crystal & space group & case & functional & remark & result \\
\hline
tetragonal Mg$_3$ZnO$_4$ & P4/mmm, No. 123 & interstitial Zn & r²SCAN with HSE06 band edges & further charges may be stable & 300 K emission peak width (FWHM) for capture of a VBM hole by the +1 charge state 0.62 eV \\
monoclinic K$_3$VO$_3$S & P2$_1$/m, No. 11 & Mn incorporated on the vanadium sublattice & r²SCAN with HSE06 band edges & further charges may be stable & 300 K emission peak width (FWHM) for capture of a VBM hole by the -1 charge state 0.65 eV \\
orthorhombic zirconium oxide & Pca2$_1$, No. 29 & O-site vacancy, site 4a at 0.13 0.43 0.36 & HSE06 & further charges may be stable & 300 K emission peak width (FWHM) for capture of a VBM hole by the +1 charge state 0.64 eV \\
hexagonal lanthanum(III) oxide & P$\bar{3}$m1, No. 164 & Ti incorporated on the La sublattice & r²SCAN with HSE06 band edges & - & 300 K emission peak width (FWHM) for capture of a VBM hole by the 0 charge state 0.74 eV \\
ZnInGaO4 & R3m & Fe on Ga's site & HSE06 & - & luminescence band width at 300 K for capture of an electron by the defect with charge +1 0.69 eV \\
tetragonal BeCdGe$_2$P$_4$ & I$\bar{4}$, No. 82 & O incorporated on the P sublattice & r²SCAN with HSE06 band edges & - & luminescence band width at 300 K for capture of an electron by the defect with charge 0 0.40 eV \\
olivine-type magnesium thioaluminate & - & S-site vacancy, site 8d at 0.16 0.5 0.24 & r²SCAN with HSE06 band edges & further charges may be stable & 300 K emission peak width (FWHM) for capture of a VBM hole by the 0 charge state 0.58 eV \\
monoclinic KBaYSi$_2$O$_7$ & P2$_1$/c, No. 14 & Ba-site vacancy & r²SCAN with HSE06 band edges & further charges may be stable & luminescence band width at 300 K for capture of an electron by the defect with charge -1 0.77 eV \\